Simulation summary

Crystal & Symmetry & System & Theory & Remark & Result \\
\hline
bare (110) surface of RuAl & - & ordered monolayer of the phosphonic acid C11H23O3P (R-PO(OH)2 → RPO3H* + ½ H2, R = undec-10-enyl), 3.99 molecules/nm², 1 per cell & rev-vdW-DF2 & not checked against measurements; r2SCAN+rVV10's magnetism here may be an artefact & reaction energy per molecule (from the uncoated surface and the gas, negative if favourable) -2.71 eV; reaction energy per area (from the uncoated surface and the gas, negative if favourable) -10.8 eV/nm²; work function of the uncoated surface 4.95 eV \\
a single Co adatom at a B step (with a triangular microfacet) of Mg(0001) & - & - & RPBE & the adatom is metastable, as it's lower once it enters or rearranges the surface & energy at the step's foot relative to the terrace -0.773 eV \\
gaseous GaH3(py) & - & name: trihydrido(pyridine)gallium & binary-encounter-Bethe (BEB) theory on G0W0 levels//ωB97X-D3(BJ) & not checked against measurements & electron-impact ionization rate coefficient (Maxwellian electrons, kT = 2 eV) 5e-16 m³/s; electron-impact ionization rate coefficient (Maxwellian electrons, kT = 3 eV) 3.9e-15 m³/s; electron-impact ionization rate coefficient (Maxwellian electrons, kT = 5 eV) 2.4e-14 m³/s; electron-impact ionization rate coefficient (Maxwellian electrons, kT = 10 eV) 1.2e-13 m³/s \\
Ge-substituted In$_2$O$_3$ (Ia-3, 1.56% of In atoms replaced, dopant density 4.8×10²⁰ cm⁻³) & - & periodic supercell, dopant charge state q = 0, site next to 6 O, undoped r2SCAN cell parameters, site point group -3, SOC not included & TASK on r²SCAN geometries & not checked against measurements; another form is close in energy, and other methods may prefer it & Fermi level above the conduction band edge (undoped host with as many electrons in jellium) 0.761 eV \\
amorphous mixed oxide of indium, gallium and zinc in the atomic proportions 1:2:1 & - & O atom (bonded to 2 In, 1 Ga and 1 Zn; 2.97 Å from the defect) at interstitial H (charge -1; as a hydroxyl; nearest metals Ga at 2.5 Å, In at 2.7 Å, In at 3.0 Å, Ga at 3.1 Å and Zn at 3.1 Å) & LAK on r²SCAN geometries & such values missed their lab check; a learned potential made the glass; it may ionize in a larger cell; metals trap two of the electrons, and in HSE06 such forms are almost never as stable as charge +1 & quadrupole coupling C_Q of ¹⁷O 2.35 MHz \\
Pd$_2$In & No. 62 & - & r²SCAN with spin–orbit coupling & not checked against measurements & ballistic conductance per area (across the (111) plane) 0.585 ×10¹⁵ S/m²; ballistic conductance per area (mean over all planes) 0.577 ×10¹⁵ S/m² \\
the reaction CH3CH2OH* → CH3CH2O* + H* on Mo(110) precovered with 1.7 PhEt per nm² & - & 1.75 nm² cell, PhEt: ethylbenzene & r²SCAN+rVV10//rev-vdW-DF2 & the same calculation in rev-vdW-DF2 missed its lab check on clean surfaces' barriers; the search may have missed a lower arrangement of the layer & activation barrier from the adsorbed reactant 0.14 eV; reverse activation barrier from the separately adsorbed products 1.87 eV \\
am-In$_2$O$_3$ & - & O atom (bonded to 3 In; 3.88 Å from the defect) at interstitial H (charge -1; as a hydroxyl; nearest metals In at 2.3 Å, In at 2.6 Å, In at 2.7 Å, In at 2.9 Å and In at 3.0 Å) & r2SCAN meta-GGA & not checked against measurements; a learned potential made the glass; metals trap two of the electrons, and in HSE06 such forms are almost never as stable as charge +1; includes a lasting rearrangement of the glass; without the cell's charged background, about 0.2 eV higher per unit of positive charge; with the core hole its sign may differ & initial-state O 1s binding-energy shift (relative to its element's mean in the defect-free film) -0.44 eV; initial-state O 1s binding-energy shift (relative to the same atom without the defect) -0.01 eV \\
gaseous BCl(OiPr) & - & name: chloro(isopropoxo)boron & binary-encounter-Bethe (BEB) theory on G0W0 levels//ωB97X-D3(BJ) & not checked against measurements & electron-impact ionization rate coefficient (Maxwellian electrons, kT = 2 eV) 3.2e-16 m³/s; electron-impact ionization rate coefficient (Maxwellian electrons, kT = 3 eV) 2.6e-15 m³/s; electron-impact ionization rate coefficient (Maxwellian electrons, kT = 5 eV) 1.8e-14 m³/s; electron-impact ionization rate coefficient (Maxwellian electrons, kT = 10 eV) 9.9e-14 m³/s \\
hydroxylated hexagonal La$_2$O$_3$(0001) surface at a coverage of 10.0 OH nm⁻² & - & surface O atom (bonded to H and 3 La; 0.3 Å below the adsorbate-free surface's top heavy atom) beside the adsorbed product of the step O-H* + TaCl5 → O-TaCl4* + HCl, adsorption density 0.83 nm⁻² & r²SCAN on r²SCAN+rVV10 geometries & one of several forms of this termination; the surface is metastable, as it has a lower form; the product may have lower forms; a little less sure, as it converged slowly & Bader charge of O (with the core hole, counting its charge) -0.84 e \\
F_O in amorphous In-Ga-Zn-O (In:Ga:Zn = 1:3:6) & - & O site originally coordinated by Ga (1.93 Å) and three Zn (1.96, 1.99, 2.05 Å), E$_F$ at the CBM, referenced to ½F$_2$ and ½O$_2$ & r2SCAN meta-GGA & a learned potential made the glass; not checked against measurements; one site in one model; includes a lasting rearrangement of the glass & formation energy (charge +1) -1.28 eV \\
reaction Ru(CH2CHCHCH2)(PhEt)* → Ru(CH2CHCCH2)(PhEt)* + H* on Ru(10-15) precovered with 1.2 PhEt per nm² & - & 1.69 nm² cell, PhEt: ethylbenzene & harmonic transition-state theory on RPBE//rev-vdW-DF2 & may be too fast, as any rise to the separated fragments isn't counted & log10 of the reaction probability per collision from the gas (300 °C, if the layer doesn't block it) 0.0 \\
the aqueous cleavage of the Ga-N bond of GaF2(H2O)-NHGa(OH)2(H2O) (a cluster model of GaN) by OH⁻ & - & 3 further explicit waters, etchant at 1 mol/L, hydrolysis & PBE0-D3(BJ)/SMD//B3LYP-D4 & this method missed its lab check; includes the metal's uptake of water; the metal may hold too few waters; forms with a further bridge, which can be much lower, were left out & Gibbs energy of the reactant complex relative to the separated reactants (25 °C) -51.6 kJ/mol; Gibbs energy of the transition state relative to the separated reactants (Ga-N breaks, 25 °C) -1.9 kJ/mol; Gibbs energy of the product complex relative to the separated reactants (25 °C) -67.1 kJ/mol \\
the reaction Ti(CH3)Cl3* + H* → Ti(CH3)Cl2* + HCl* on Si-terminated C49-TiSi2(021) (axes a < c < b) & - & - & harmonic transition-state theory on optB88-vdW//rev-vdW-DF2 & the same calculation in rev-vdW-DF2 missed its lab check on barriers; an adsorbed state has a lower form, perhaps behind a barrier; only an estimate, as no saddle converged & log10 of the forward rate constant in s⁻¹ (200 °C, per site at unit coverages) 2.1; log10 of the forward rate constant in s⁻¹ (300 °C, per site at unit coverages) 4.0; log10 of the forward rate constant in s⁻¹ (400 °C, per site at unit coverages) 5.2 \\
β-Ga$_2$O$_3$ & - & Li atom occupying a Ga lattice site neighboring a Li atom occupying a Ga lattice site, charge -1, spin 1/2, on the Ga site with 4 O at a mean 1.84 Å and the Ga site with 4 O at a mean 1.84 Å, about C2 symmetry, nucleus: O with 2 Ga at 1.84 to 1.94 Å and 1 Li at 1.91 Å, with the most spin, mean of 2 alike & PBEsol on HSE06 geometries & - & isotropic ¹⁷O hyperfine coupling a -62.9 MHz; axial ¹⁷O hyperfine coupling b (A∥ = a + 2b) -71.0 MHz; quadrupole coupling eQVzz/h of ¹⁷O 5.63 MHz; net spin on the atom (in its Voronoi cell) 0.454 electrons \\
m-ZrO$_2$ & - & C atom occupying an O lattice site neighboring a Ge atom occupying a Zr lattice site, charge +4, at a 3-fold site of O, C1 symmetry, local vibrational mode: the highest of 3, mainly a stretch of O-C & PBEsol at r²SCAN's lattice & its lab check passed, but had no case like this & harmonic wavenumber 1508 cm-1 \\
rock-salt MgO with 1 Hf for Mg and 1 Mg vacancy in 16 formula units & - & lowest arrangement found, stress-free, space group I4/mmm, pseudocubic axes a ≤ b ≤ c, single domain at 0 K and fixed strain & DFT (PBEsol) & the same calculation in r2SCAN+rVV10 missed its lab check; r2SCAN+rVV10 misses the rise in permittivity seen in real (Be,Mg)O films & mean static permittivity 11.7; static permittivity along a 11.5; static permittivity along b 11.5; static permittivity along c 12.1 \\
clean (0001) face of Al$_2$O$_3$ in the alpha phase & - & C atom (bonded to 3 H and N) of intact adsorbed HNEtMe, adsorption density 0.73 nm⁻² & HSE06 ΔSCF on r²SCAN+rVV10 geometries & - & core-level C 1s binding energy (from the vacuum level of the adsorbate-free surface, calibrated to one measured line) 291.54 eV \\
α-quartz SiO$_2$ & No. 154 & Al atom occupying a Si lattice site neighboring H at an interstitial site, net magnetization 1 μB (q = -1), 0 μB (q = -2) & r2SCAN meta-GGA & one charge is never the lowest (negative U); the pair isn't bound at some charges; one vibration describes it poorly; such barriers missed their lab check, and real ones can be far lower & classical capture barrier from the configuration-coordinate curves (electron capture at charge -1) 0.30 eV; Marcus capture barrier (electron capture at charge -1) 0.06 eV; Marcus capture barrier (hole capture at charge -2) 0.69 eV \\
4H-SiC & - & La atom occupying a Si lattice site, quasicubic silicon position in the 4H lattice, uncharged, spin magnetic moment 1 μ$_B$ & r²SCAN + T-matrix & not checked against measurements; leaves out scattering by the defect's spin or reorientation & lowest resonant phonon-scattering frequency (sharp or broad, from the scattering phase shifts) 2.4 THz \\
GaP & - & Ar$_\text{i}$ migration, path: the lowest for long-range travel, charge 0 & r2SCAN meta-GGA & not checked against measurements & migration barrier at a hydrostatic volume change of -1.5% 0.865 eV; migration barrier at a hydrostatic volume change of +1.5% 0.819 eV; migration barrier at -2% biaxial strain in the (001) plane in the most favourable orientation 0.864 eV; migration barrier at +2% biaxial strain in the (001) plane in the most favourable orientation 0.778 eV; migration barrier at -1% strain under uniaxial stress along [110] in the most favourable orientation 0.791 eV; migration barrier at +1% strain under uniaxial stress along [110] in the most favourable orientation 0.772 eV \\
rutile SnO$_2$, clean (110) surface & - & ordered monolayer of the phosphonic acid C11H25O4P (R-PO(OH)2 → RPO3H* + H*, R = 11-hydroxyundecyl, H* on a surface anion), 2.33 molecules/nm², 1 per cell & optB88-vdW on rev-vdW-DF2 geometries & not checked against measurements; sensitive to the slab's thickness; protons moved, so the layer isn't quite the equation's product & reaction energy per molecule (from the uncoated surface and the gas, negative if favourable) -5.04 eV \\
a-InZnO (In:Zn = 1:3) & - & Zn atom (bonded to 4 O at 1.92 to 2.06 Å), defect-free, melt-quenched sample 7 & r²SCAN with semicore states & such values missed their lab check; a learned potential made the glass & quadrupole coupling C_Q of ⁶⁷Zn -20.1 MHz \\
Ru substituting for Cu at the Σ5 (210)[001] symmetric tilt grain boundary in fcc Cu & - & one Ru atom per 0.14 nm² of boundary, pulled along its normal at 0 K with the lateral lattice held, 30-site bicrystal 3.6 Å across at its narrowest with boundaries 12 Å apart & DFT (PBEsol) & not checked against measurements; too small to tell from the scatter between runs & change in the ideal tensile strength from the clean boundary's 9.2 % \\